Simulation summary

We ran DFT (r2SCAN) on Rh2TiS4 (space group C2/m, monoclinic) and found that its elastic constant (C46) is -1.3 GPa. We ran r²SCAN+U on Ca2FeTaO6 (space group P21/m) and found that its distance to the next valence band of its spin is 0.00 eV. We ran DFT (r2SCAN) on MgAu2Zn (space group P4/mmm, tetragonal) and found that its states at the Fermi level per eV per atom of its element (Au 5d) is 0.048 and its states at the Fermi level per eV per atom of its element (Zn 3d) is 0.004. When aluminium vanadate (AlVO4) (space group P-1, triclinic) is calculated with DFT (r2SCAN), the shear modulus is 60.4 GPa, the Young's modulus is 155 GPa, the Poisson ratio is 0.29, the density is 3.33 g/cm³, the hydrostatic bulk modulus is 120 GPa and the universal anisotropy index is 0.22. When La6Rh2IrPt (space group R3, rhombohedral) is calculated with DFT (r2SCAN), the electrons per atom (filled shells, Ir 5d) is 8.0, the band centre from the Fermi level (filled shells, Ir 5d) is -2.85 eV, the electrons per atom (filled shells, Pt 5d) is 8.9 and the band centre from the Fermi level (filled shells, Pt 5d) is -3.84 eV. When YScMn2Si2 (space group P4mm) is calculated with DFT (r2SCAN), the volume is 18.1 Å³ per atom. When EuAtBr (space group Pnma, orthorhombic) is calculated with r²SCAN+rVV10, the energy above hull is 0.0 meV/atom, the density is 7.33 g/cm³ and the formation energy with spin-orbit coupling is -1.899 eV/atom. We ran r²SCAN+rVV10 shifted to the HSE06 gap on gallium sesquisulfide (Ga2S3) (space group I4_1md, tetragonal) and found that its refractive index at 589 nm (across c) is 2.30 and its refractive index at 589 nm (along c) is 2.31.